elemental silicon in P6₃/mmc, no. 194, substitutional Sn on the Si site at the I3 (T2) (0001) stacking fault, charge 0, relative to its site in the bulk
functional: PBEsol on rescaled r2SCAN geometries (VASP)
remark: not checked against measurements
site energy ΔE in a hexagonal (ABA) stacking environment, 1.2 Å from the central plane of the planar defect: 0.009 eV
site energy at 2.0 Å from the fault center (cubic stacking): 0.045 eV

carborundum in P6₃mc, no. 186, substitutional B on the Si site at the (5,3) triple Shockley stacking fault on the (0001) plane, 4H polytype, Zhdanov numbers counted towards the Si face, charge -1, relative to its hexagonal site in the bulk on the polar fault's lower-energy side
functional: PBEsol on rescaled r2SCAN geometries (VASP)
remark: not checked against measurements; uncertain by about 0.01 eV from the potential step across the fault
site energy E_site in cubic (ABC) stacking at a distance of 0.9 Å from the central plane of the fault in the anion-face direction: 0.115 eV
E_seg (hexagonal stacking, 1.6 Å from the fault midplane toward the cation face): 0.068 eV

germanium in Fd3̄m, no. 227, Fe interstitial at an extrinsic (111) SF, charge 0, relative to its lowest site in the bulk
functional: r2SCAN (VASP)
remark: not checked against measurements; the reference site may not be converged
site energy at 0.0 Å from the fault center with 6 Ge neighbors: 0.122 eV
site energy at 0.5 Å from the fault center with 4 Ge neighbors: -0.021 eV
site energy at 1.6 Å from the fault center with 6 Ge neighbors: 0.008 eV
site energy at 3.3 Å from the fault center with 6 Ge neighbors: -0.135 eV
site energy at 9.9 Å from the fault center with 6 Ge neighbors: 0.164 eV
site energy at 11.2 Å from the fault center with 6 Ge neighbors: 0.196 eV